formula & system & functional & remark & initial-state O 1s binding-energy shift (relative to its element's mean in the defect-free film) [eV] & initial-state O 1s binding-energy shift (relative to the same atom without the defect) [eV] \\
\hline
amorphous indium-zinc oxide (5:1 In:Zn) & O atom (bonded to 4 In; 3.84 Å from the defect) at an O vacancy (charge +2; the missing O was bonded to 4 In; nearest metals In at 2.3 Å, In at 2.7 Å, In at 2.7 Å, In at 2.9 Å and In at 3.5 Å) & r2SCAN & not checked against measurements; a learned potential made the glass; includes a lasting rearrangement of the glass; without the cell's charged background, about 0.2 eV higher per unit of positive charge; with the core hole its sign may differ & 0.32 & 0.34 \\
amorphous In-Ga oxide (In:Ga = 2:1) & O atom (bonded to 4 In; 3.60 Å from the defect) at interstitial H (charge +1; as a hydroxyl; nearest metals In at 2.6 Å, In at 2.8 Å, In at 2.8 Å, Ga at 3.3 Å and In at 3.6 Å) & r2SCAN & not checked against measurements; a learned potential made the glass; without the cell's charged background, about 0.2 eV higher per unit of positive charge; with the core hole its sign may differ & 0.24 & -0.36 \\
am-Ga$_2$O$_3$ & O atom (bonded to 3 Ga; 3.40 Å from the defect) at interstitial H (charge -1; as a hydroxyl; nearest metals Ga at 2.4 Å, Ga at 2.5 Å, Ga at 2.7 Å, Ga at 3.3 Å and Ga at 3.3 Å) & r2SCAN & not checked against measurements; a learned potential made the glass; metals trap two of the electrons; includes a lasting rearrangement of the glass; without the cell's charged background, about 0.2 eV higher per unit of positive charge; with the core hole its sign may differ & -0.41 & -0.12 \\
amorphous Ga-Zn oxide (Ga:Zn = 1:2) & O atom (bonded to 2 Ga and 2 Zn; 3.40 Å from the defect) at interstitial H (charge +1; as a hydroxyl; nearest metals Ga at 2.5 Å, Zn at 2.6 Å, Zn at 2.7 Å, Ga at 2.8 Å and Zn at 3.0 Å) & r2SCAN & not checked against measurements; a learned potential made the glass; includes a lasting rearrangement of the glass; without the cell's charged background, about 0.2 eV higher per unit of positive charge; with the core hole its sign may differ & 0.14 & 0.23 \\
amorphous gallium-zinc oxide (2:1 Ga:Zn) & O atom (bonded to 3 Ga; 2.76 Å from the defect) at an O vacancy (charge +2; the missing O was bonded to 3 Ga and 1 Zn; nearest metals Ga at 2.4 Å, Ga at 2.4 Å, Ga at 2.5 Å, Zn at 2.7 Å and Zn at 3.0 Å) & r2SCAN & not checked against measurements; a learned potential made the glass; includes a lasting rearrangement of the glass; without the cell's charged background, about 0.2 eV higher per unit of positive charge; with the core hole its sign may differ & 0.78 & 0.12 \\
amorphous InGaZnO$_4$ generated with a cooling rate of 3 K/ps & O atom (bonded to 3 In and 1 Zn; 3.99 Å from the defect) at an O vacancy with one H 2.4 Å away (charge -1; as H on metal; the missing O was bonded to 2 Ga and 1 Zn; the metals nearest to the vacant site are Zn at 1.4 Å, Ga at 1.4 Å, Ga at 2.0 Å, Zn at 3.4 Å and Zn at 3.7 Å) & r2SCAN & not checked against measurements; a learned potential made the glass; it may ionize in a larger cell; metals trap two of the electrons, and in HSE06 such forms are almost never as stable as charge +1; without the cell's charged background, about 0.2 eV higher per unit of positive charge; with the core hole its sign may differ & 0.30 & -0.05 \\
amorphous indium gallium zinc oxide with an atomic ratio of In:Ga:Zn = 3:2:1 & O atom (bonded to 3 In and 1 Ga; 2.95 Å from the defect) at an O vacancy holding two H (charge 0; as two H on metals; the missing O was bonded to 3 In and 1 Ga; nearest metals In at 2.1 Å, Ga at 2.2 Å, In at 2.4 Å, In at 2.4 Å and Ga at 3.7 Å) & r2SCAN & not checked against measurements; a learned potential made the glass; with the core hole its sign may differ & 0.14 & -0.22 \\
amorphous indium gallium zinc oxide with an atomic ratio of In:Ga:Zn = 1:2:1 & O atom (bonded to 1 In and 3 Zn; 3.29 Å from the defect) at interstitial H (charge +1; as a hydroxyl; nearest metals Zn at 2.4 Å, Ga at 2.4 Å, In at 2.6 Å, In at 2.6 Å and In at 2.7 Å) & r2SCAN & not checked against measurements; a learned potential made the glass; without the cell's charged background, about 0.2 eV higher per unit of positive charge; with the core hole its sign may differ & 0.48 & 0.12 \\